Crystal, System, Method, Bader charge of the reacting Zr atom at the transition state [e], Bader charge of the reacting H atom at the transition state [e]
hydroxylated m-ZrO2(-111) with 4.5 bridging OH/nm², "reaction C3H9OSi* + H* → C3H10OSi at a full inhibitor layer of (dimethylamino)trimethylsilane (bound by SiMe3(NMe2) + H* → SiC3H9* + C2H7N; 3.0 per nm²), A = 1.33 nm² per cell", r2SCAN+rVV10, 2.68, 0.64